Calculated properties

We ran LAK on r²SCAN geometries on S-doped AlAs (F-43m, 3.4×10²⁰ cm⁻³, 1.56% of As sites substituted) (periodic array of neutral dopants, at the undoped r2SCAN lattice, no spin-orbit coupling) (remark: not checked against measurements) and found that its energy shift of the top of the valence band on doping, with the cores of the host atoms lined up is -0.022 eV, its spectral weight retained by the valence band edge is 97 %, its projection of the VBM state onto S is 0.3 %, its EC(doped) − EC(undoped) with the host cores aligned is -0.030 eV, its unfolded spectral weight of the conduction band minimum is 97 % and its fraction of the conduction band edge state on sulfur is 2.3 %.
We ran TASK on r²SCAN+rVV10 geometries on 2H-stacked MoSe2 (P63/mmc) in which bromine substitutes for 1% of the selenium atoms (impurity density 3.2×10²⁰ cm⁻³) (bulk layered crystal, periodic array of neutral dopants, at the undoped r2SCAN+rVV10 lattice, no spin-orbit coupling) (remark: not checked against measurements; its carriers are neither clearly free nor bound) and found that its energy shift of the top of the valence band on doping, with the cores of the host atoms lined up is -0.011 eV, its spectral weight retained by the valence band edge is 99 %, its projection of the VBM state onto Br is 0.1 % and its VBM spin splitting (minority − majority) is 0.018 eV.